Calculated properties

| Crystal | Space group | Theory | Result |
|---|---|---|---|
| TiTa2W | No. 225 | DFT-r2SCAN | electronic density of states N(EF) with SO coupling 1.12 per eV per atom; cohesive energy per atom with spin-orbit coupling (SOC) 6.84 eV per atom |
| Ta5VRu6 | No. 71 | DFT-r2SCAN | electronic density of states N(EF) with SO coupling 0.60 per eV per atom; cohesive energy per atom with spin-orbit coupling (SOC) 6.97 eV per atom |
| Mg2CuAuSb2 | No. 6 | DFT-r2SCAN | electronic density of states N(EF) with SO coupling 0.09 per eV per atom |
| NiPt3Zn | No. 12 | DFT-r2SCAN | electronic density of states N(EF) with SO coupling 0.72 per eV per atom; cohesive energy per atom with spin-orbit coupling (SOC) 4.53 eV per atom |
| HfCoAs2 | No. 129 | DFT-r2SCAN | electronic density of states N(EF) with SO coupling 0.31 per eV per atom |
| Zr5CuSb3 | No. 193 | DFT-r2SCAN | electronic density of states N(EF) with SO coupling 0.48 per eV per atom |
| HfCo4Cu | No. 216 | DFT-r2SCAN | electronic density of states N(EF) with SO coupling 1.05 per eV per atom; cohesive energy per atom with spin-orbit coupling (SOC) 4.85 eV per atom |
| Ru7IrO16 | No. 71 | DFT-r2SCAN | electronic density of states N(EF) with SO coupling 0.35 per eV per atom; cohesive energy per atom with spin-orbit coupling (SOC) 5.11 eV per atom |
| TiTa3Cr8 | No. 156 | DFT-r2SCAN | electronic density of states N(EF) with SO coupling 0.67 per eV per atom; cohesive energy per atom with spin-orbit coupling (SOC) 4.53 eV per atom |
| RbTl2TaTe4 | No. 23 | r2SCAN+rVV10 | electronic density of states N(EF) with SO coupling 0.05 per eV per atom |
| TaV5Pt2 | P-4m2 | DFT-r2SCAN | electronic density of states N(EF) with SO coupling 0.92 per eV per atom; cohesive energy per atom with spin-orbit coupling (SOC) 5.61 eV per atom |
| Mg2In12Sn5 | C2/m | DFT-r2SCAN | electronic density of states N(EF) with SO coupling 0.44 per eV per atom |
| BaRhBiAs | No. 129 | r2SCAN+rVV10 | electronic density of states N(EF) with SO coupling 0.76 per eV per atom |
| LaAu2InSn | No. 129 | DFT-r2SCAN | electronic density of states N(EF) with SO coupling 0.36 per eV per atom |
| Co3PdPt4 | Cmmm | DFT-r2SCAN | electronic density of states N(EF) with SO coupling 0.66 per eV per atom |
| URuSn | No. 189 | DFT-r2SCAN | electronic density of states N(EF) with SO coupling 0.61 per eV per atom |